{"compound": "silicon", "system": "(Te_Si + Va_Si) complex, charge 0, spin 1, about C3v symmetry, nucleus: Si with 4 Si at 2.36 to 2.37 Å, 3.97 Å from the atom with the most spin, mean of 6 alike", "method": "DD-PBE0 on HSE06 geometries", "remark": "the ground state is unsure; the isotropic part lacks core polarization", "isotropic hyperfine constant a(²⁹Si) [MHz]": -10.4, "anisotropic HF interaction constant b for ²⁹Si (defined by A∥ = a + 2b) [MHz]": -2.08}